DFT results

DD-PBE0 on HSE06 geometries gives Pt(Si) in diamond cubic Si (charge +1, spin 1/2, about C3v symmetry, nucleus: Si with 4 Si at 2.35 to 2.36 Å, 5.88 Å from the atom with the most spin, mean of 3 alike) (remark: the isotropic part lacks core polarization) an isotropic ²⁹Si hyperfine coupling a of -4.38 MHz and an axial ²⁹Si hyperfine coupling b (A∥ = a + 2b) of -1.41 MHz.